{"compound": "Ba3O2(PO4)", "space_group": "Cm", "method": "DFT-r2SCAN", "net spin moment [μB per atom]": 0.00}